## HfSeTe in No. 6
r2SCAN+D3(BJ) results
formation energy: -1.3 eV atom⁻¹

## In2Pd5Sc in No. 139, neutral N at an interstitial site, 32-atom cell, chemical potentials of the pure elements
SCAN+rVV10 results
remark: doubtful: it includes the strain energy of another functional's geometry
ΔEf: 0.7 eV